Simulation summary

- gaseous MnO3, name: manganese trioxide: CCSD(T)//ωB97X-D3(BJ) (remark: not checked against measurements; a large triples correction; spin-contaminated) adiabatic ionization energy (the cation is rearranged) 11.48 eV
- gaseous CI, name: iodomethylidyne radical: r²SCAN-D4//ωB97X-D3(BJ) adiabatic ionization energy 8.72 eV
- gaseous GaMe2Br, name: bromodimethylgallium: r²SCAN-D4//ωB97X-D3(BJ) (remark: not checked against measurements) adiabatic ionization energy 9.05 eV, adiabatic electron affinity 0.61 eV, anion vertical detachment energy 1.61 eV
- gaseous GeHCl, name: chlorogermylene: r²SCAN-D4//ωB97X-D3(BJ) (remark: not checked against measurements) adiabatic ionization energy 9.24 eV, vertical electron affinity 1.26 eV, adiabatic electron affinity 1.43 eV, anion vertical detachment energy 1.55 eV
- gaseous BMe(SiCl3), name: methyl(trichlorosilyl)boron: ωB97M-V//ωB97X-D3(BJ) (remark: not checked against measurements) adiabatic ionization energy 6.87 eV
- gaseous IrS3, name: iridium trisulfide: CCSD(T)//ωB97X-D3(BJ) (remark: not checked against measurements; lacks the spin-orbit correction) adiabatic ionization energy (the cation is rearranged) 9.18 eV
- gaseous Ir(NH2)2, name: diamidoiridium: ωB97M-V//ωB97X-D3(BJ) (remark: not checked against measurements; a ground state's spin is unsure) adiabatic ionization energy 8.03 eV
- gaseous CH3SiClSiCl2CH3: ωB97M-V//ωB97X-D3(BJ) (remark: not checked against measurements) adiabatic ionization energy (the cation is rearranged) 6.67 eV